Computed values

According to DFT (LDA), PbSn4SeTe4 [I4mm, tetragonal] has a volume of 30.0 Å³/atom.
At the HSE06+D3 level, Li4NI [P4/nmm, tetragonal] shows a computed band gap of 1.21 eV.